DFT results

Within GGA-PBE, In₇SnSb₆As₂ (Cm) (well-separated dopants) is found to have a shortest Sn···Sn pair distance d_min of 6.551 Å.